First-principles data

According to rev-vdW-DF2//r²SCAN+rVV10, the etch step (*O)SiF3 + HF(g) + NH3(g) → *OH + NH3(g) + SiF4(g) (HF breaking the last Si-O back bond, with NH3 as the proton's relay; once the site has reacted with 2 HF) on amorphous SiO2 with 4.1 F per nm² (at the Si that starts bonded to F at 1.56, F at 1.57, F at 1.57 and O at 1.60 Å, whose 1.60 Å bond breaks, 1.45 nm² cell) (remark: r2SCAN+rVV10 missed its lab check on barriers; a barrierless path may exist; a higher saddle may lie on the way; one patch of a glass that a learned potential made; one site of one small amorphous model; the saddle covers only a later part of the step; the saddle covers only part of the step; the surface is metastable, as it has a lower form) has a ΔE‡_rev (adsorbed products → TS) of 0.07 eV. According to HSE06 hybrid DFT, an O vacancy near the interface of Si4O5N2 on Si(001) (1.3 Å into the Si from interface 2, total charge +1, reaction: Si-H-Si → Si-Si + H on a nearby anion) (remark: one path at one site in one model; the products have a lower arrangement; not checked against measurements) has an activation energy of the reverse reaction of 0.84 eV and an energy difference between final and initial states, E_f − E_i of 0.56 eV. According to rev-vdW-DF2//r²SCAN+rVV10, the etch step Cl(g) → Cl (on its neighbour Si), with the surface's Si-Si parted (the first reaction of Cl• near the C-Si back bond of (*Si)2CCl2; once the site has reacted with 1 Cl2; C in place of the reacting Si atom) on Si(100)-(2×1), with one Cl on each dimer atom (1.18 nm² cell) (remark: r2SCAN+rVV10 missed its lab check on barriers; a lower path may exist; another bond may react more easily; includes the strain of a crowded layer; its electronic state is in doubt; semilocal DFT tends to lower or remove radicals' barriers; the etchant has already bound at the start; the path was followed in a higher electronic state; the saddle covers only part of the step; the saddle may be that of another motion) has an E_a,rev of 1.23 eV. At the HISS level, an O vacancy near the interface of SiO2 on Si(001) (model 3) (0.9 Å into the Si from interface 1, total charge 0, reaction: Si-Si + H2O → Si-OH + H-Si) (remark: one path at one site in one model; the bonds that change differ from those named; not checked against measurements) shows an activation energy of the reverse reaction of 1.61 eV. At the r²SCAN+rVV10 level, the etch step *ZrBr + HBr(g) → *ZrBr-Br + H (on 1 O), where Br is shared with Zr (HBr splitting its H-Br bond; once the site has reacted with 1 HBr) on clean (-111)-oriented slab of monoclinic ZrO2 (1.33 nm² supercell) (remark: not checked against measurements; a barrierless path may exist; a higher saddle may lie on the way; other bonds change too; the product isn't quite the equation's; the saddle covers only a later part of the step; the saddle covers only part of the step) shows an E_a,rev of 0.71 eV. According to rev-vdW-DF2//r²SCAN+rVV10, the reaction TiCl4 → TiCl3* + Cl* (dissociative adsorption) on clean rhenium (0001) surface (1.05 nm² supercell) (remark: r2SCAN+rVV10 missed its lab check on barriers; a higher saddle may lie on the way; other bonds change too; the saddle covers only a later part of the step; the saddle covers only part of the step) has a reverse reaction barrier of 0.22 eV. At the HSE06 hybrid DFT level, a Si DB backed by three C atoms near the 4H-SiC(11-20)/SiO2 interface (0.8 Å into the 4H-SiC from interface 1, total charge 0, reaction: Si-H + H2O → Si-OH + H2) (remark: one path at one site in one model; more than one step, with one saddle converged; the products have a lower arrangement; not checked against measurements) shows an activation energy of the reverse reaction of 0.40 eV. According to HISS, a Ga dangling bond back-bonded to three N atoms near the Al2SiO5/GaN(0001) interface (0.9 Å into the GaN from interface 1, the Ga face, (0001), of GaN against Al2SiO5, total charge 0, reaction: Ga-H → bare Ga + H on a nearby anion) (remark: one path at one site in one model; the products have a lower arrangement; not checked against measurements) has an activation energy of the reverse reaction of 0.21 eV and an energy difference between final and initial states, E_f − E_i of 2.11 eV. At the rev-vdW-DF2//r²SCAN+rVV10 level, the etch step (*N)2Si(OH)2 + H2O(g) + NH3(g) → (*N)Si(OH)3 + *NH + NH3(g) (H2O breaking the Si-N back bond, with NH3 as the proton's relay; once the site has reacted with 1 H2O; the site also has a dative bond to *NH2) on β-Si3N4(0001) with surface densities of 6.0 NH2/nm² and 6.0 NH/nm² (1.50 nm² supercell) (remark: r2SCAN+rVV10 missed its lab check on barriers; a barrierless path may exist; a higher saddle may lie on the way; a lower path may exist; other bonds change too; the saddle covers only a later part of the step; the saddle covers only part of the step) shows a barrier for the reverse step, starting from the adsorbed products of 3.48 eV. At the HSE06 hybrid DFT level, a single O vacancy near where Al2O3 meets the In-terminated (001) face of InAs (0.4 Å into the amorphous Al2O3 from interface 1, the upper cation-terminated (001) face of InAs against Al2O3, total charge 0, reaction: the O vacancy + H2 → 2 H on its cations) (remark: one path at one site in one model; the H2 is bound to the site; an end point may not be fully relaxed; may include a change elsewhere in the stack; not checked against measurements) shows an activation energy of the reverse reaction of 0.98 eV. At the rev-vdW-DF2//r²SCAN+rVV10 level, the reaction WCl5 → WCl4* + Cl* (dissociative adsorption) on clean niobium (110) surface (1.23 nm² supercell) (remark: r2SCAN+rVV10 missed its lab check on barriers; other bonds change too) shows a reverse reaction barrier of 0.89 eV. According to ωB97M-V//r²SCAN+rVV10, the reaction O-H* + AlMe3 → O-AlMe2* + CH4 (first ligand exchange) on hydroxylated hexagonal La2O3(0001), with 10.0 OH per nm² (1.20 nm² cell) (remark: r2SCAN+rVV10 missed its lab check on barriers; other bonds change too) has a ΔE‡_rev (adsorbed products) of 1.95 eV. According to HSE06 hybrid DFT, a-Hf0.5Zr0.5O2/a-SiO2 interface with a nearby oxygen vacancy (1.2 Å into the amorphous Hf0.5Zr0.5O2 from interface 1, total charge 0, reaction: the O vacancy + H2 → 2 H on its cations) (remark: one path at one site in one model; may include a change elsewhere in the stack; not checked against measurements) has an activation energy of the reverse reaction of 1.98 eV. At the r²SCAN+rVV10 level, the reaction Zr(NEtMe)4 → Zr(NEtMe)3* + NEtMe* (dissociative adsorption) on bare TiN(100) surface (1.16 nm² supercell) (remark: this method missed its lab check on barriers; a higher saddle may lie on the way; crowded by its periodic images; the saddle covers only a later part of the step; the saddle covers only part of the step) shows a reverse reaction barrier of 0.54 eV.